Simulation summary

1. gas-phase reaction AgEt → Ag + Et: PBE0-D3(BJ) Ag-L bond length in the reactant (L = leaving ligand, bound through C) 2.109 Å, total Wiberg-Mayer bond order to the dissociating ligand 0.92, relaxed force constant of the bond that breaks 152 N/m, total Bader charge of the departing ligand in the reactant complex -0.16 e, electronic dissociation energy with fragments kept at their geometries in the reactant 181 kJ/mol